{"compound": "Ca2Zn4B4ON", "space_group": "Cmmm, orthorhombic", "method": "DFT (r2SCAN)", "density [g/cm³]": 4.726, "mean distance to the nearest neighbour [Å]": 1.886, "lattice constant a [Å]": 5.160, "lattice constant b [Å]": 10.93, "lattice constant c [Å]": 5.169, "mean distance from the Zn site to its 4 nearest neighbours [Å]": 2.242}
{"compound": "VIr", "space_group": "P21/m, monoclinic", "method": "DFT-PBEsol", "density [g/cm³]": 14.97, "mean distance to the nearest neighbour [Å]": 2.547, "lattice constant a [Å]": 2.712, "lattice constant b [Å]": 4.301, "lattice constant c [Å]": 4.627, "β of the conventional cell [°]": 91.72}
{"compound": "AgIn3As2S2", "space_group": "P-4m2, tetragonal", "system": "at 4.5 GPa", "method": "DFT-PBEsol", "lowest optical phonon at the zone centre (negative if imaginary) [cm⁻¹]": 17.06}
{"compound": "Mn2Fe4Al3Sn3", "space_group": "Imm2, orthorhombic", "method": "MACE-MPA-0 (machine-learned potential)", "energy of formation [eV/atom]": -0.04}
{"compound": "Sr2Se5S", "space_group": "P1", "method": "DFT (r2SCAN)", "density [g/cm³]": 4.368, "mean distance to the nearest neighbour [Å]": 2.518, "lattice constant a [Å]": 5.351, "lattice constant b [Å]": 5.853, "lattice constant c [Å]": 7.380, "mean distance from Se to its nearest neighbour [Å]": 2.326}
{"compound": "LaHfAs2", "space_group": "R-3m, rhombohedral", "method": "optB88-vdW", "volume [Å³/atom]": 24.1}
{"compound": "In2AlAs2Sb", "space_group": "I-4m2, tetragonal", "method": "DFT (r2SCAN)", "lattice constant a [Å]": 4.323, "lattice constant c [Å]": 18.29, "density [g/cm³]": 5.133, "mean distance to the nearest neighbour [Å]": 2.605, "shortest distance from As to its first shell of neighbours [Å]": 2.513, "longest distance from As to its first shell of neighbours [Å]": 2.657}
{"compound": "Fe5Ge", "space_group": "P-3m1", "method": "hybrid DFT (HSE06)", "lowest optical phonon at the zone centre (negative if imaginary) [cm⁻¹]": 131.6}
{"compound": "V6RhPd", "space_group": "Pm-3", "method": "DFT (r2SCAN)", "phonon-limited resistivity at 300 K [μΩ cm]": 82.2}
{"compound": "Sn3Si2Ge2C3", "space_group": "Cm, monoclinic", "method": "DFT (r2SCAN)", "density [g/cm³]": 5.761, "mean distance to the nearest neighbour [Å]": 2.125, "lattice constant a [Å]": 20.61, "lattice constant b [Å]": 3.351, "lattice constant c [Å]": 5.096, "β of the conventional cell [°]": 103.5}
{"compound": "ScZrN2", "space_group": "P4/mmm, tetragonal", "system": "-0.5% uniaxial strain along [110]", "method": "DFT-PBEsol", "volume [Å³/atom]": 11.4}
{"compound": "AuCuIn2Te4", "space_group": "I-42m", "method": "hybrid DFT (HSE06)", "theoretical band gap [eV]": 0.44}
{"compound": "Li2BaS2", "space_group": "P-3m1, trigonal", "method": "DFT-PBEsol", "energy of formation [eV/atom]": -1.63}
{"compound": "InAl3Sb2As2", "space_group": "P3m1, trigonal", "method": "PET-MAD-S 1.6 (machine-learned potential)", "bulk modulus [GPa]": 57}
{"compound": "RbCl2", "space_group": "C2/m, monoclinic", "system": "on the lattice of CsCl2", "method": "HISS", "theoretical band gap [eV]": 5.25}
{"compound": "Pd3Co2CuIn6", "space_group": "R-3", "method": "DFT-PBEsol", "elastic constant C33 [GPa]": 162.1, "elastic constant C44 [GPa]": 54.42, "Poisson's ratio (Hill average)": 0.410}
{"compound": "SrMg2InGa", "space_group": "Fmm2", "method": "DFT (LDA)", "theoretical band gap [eV]": 0.00}
{"compound": "SrYAl4", "space_group": "F-43m, cubic", "system": "+1% biaxial strain in the (110) plane", "method": "r²SCAN+SOC", "volume [Å³/atom]": 22.0}
{"compound": "ordered CdBr1.5Cl1.5", "space_group": "C2, monoclinic", "system": "at 1 GPa", "method": "DFT-PBEsol", "change in volume [%]": -19.89}
{"compound": "MnVF6", "space_group": "R-3", "method": "DFT (r2SCAN)", "remark": "doubtful: the run may have ended in a false, metastable or unconverged electronic or spin state", "lowest optical phonon at the zone centre (negative if imaginary) [cm⁻¹]": -778.1}
{"compound": "Ti3S2Se3Te", "space_group": "P3m1, trigonal", "method": "rVV10", "bulk modulus [GPa]": 38}
{"compound": "Al4P3N", "space_group": "R3m", "method": "DFT-PBEsol", "hole mass (harmonic mean over directions) [m_e]": 0.352, "shear modulus (Hill average) [GPa]": 44.14, "Young's modulus (Hill average) [GPa]": 115.1, "elastic constant C11 [GPa]": 152.3, "elastic constant C12 [GPa]": 69.01}
{"compound": "CrTiSi3C5", "space_group": "P3m1, trigonal", "system": "+1% biaxial strain in the (0001) plane", "method": "DFT (LDA)", "volume [Å³/atom]": 11.0}
{"compound": "MgScZr", "space_group": "I4mm, tetragonal", "method": "DFT-PBEsol", "bulk modulus [GPa]": 61}
{"compound": "Li2PtO2", "space_group": "Immm, orthorhombic", "system": "on the lattice of Li2NiO2", "method": "hybrid DFT (HSE06)", "theoretical band gap [eV]": 2.53}
{"compound": "Ba3MoO6", "space_group": "C2/m, monoclinic", "method": "hybrid DFT (HSE06)", "bulk modulus [GPa]": 98}
{"compound": "Ta3Mo5", "space_group": "Amm2, orthorhombic", "method": "DFT-PBEsol", "volume [Å³/atom]": 16.1}
{"compound": "AgIn2PSe2", "space_group": "I-4m2, tetragonal", "method": "hybrid DFT (HSE06)", "theoretical smallest direct gap [eV]": 0.885}
{"compound": "Mg2Cd3Se2S3", "space_group": "Cm, monoclinic", "method": "AM05", "hole mass (harmonic mean over directions) [m_e]": 0.430}
{"compound": "K2TaNbO6", "space_group": "Imm2, orthorhombic", "system": "-1% biaxial strain in the (010) plane", "method": "MACE-MPA-0 (machine-learned potential)", "volume [Å³/atom]": 13.2}
{"compound": "LuSc2N", "space_group": "R-3m, rhombohedral", "method": "DFT (r2SCAN)", "energy of formation [eV/atom]": -0.99}
{"compound": "MgCu2SiS4", "space_group": "I-42m, tetragonal", "system": "+0.75% biaxial strain in the (001) plane", "method": "DFT-PBEsol", "lowest optical phonon at the zone centre (negative if imaginary) [cm⁻¹]": 83.00, "mean electronic relative permittivity": 6.948, "long-wavelength refractive index (mean over directions)": 2.636, "birefringence (extraordinary less ordinary index)": 0.070}